First-principles data

Task: estimate the DFT-r2SCAN result for In2SbO5 (Cmcm).
Answer: total magnetic moment per atom 0.00 μ_B/atom

Task: estimate the r2SCAN+rVV10 result for Ba1 Bi8 La7 (Pmmm).
Answer: total magnetic moment per atom 0.00 μ_B/atom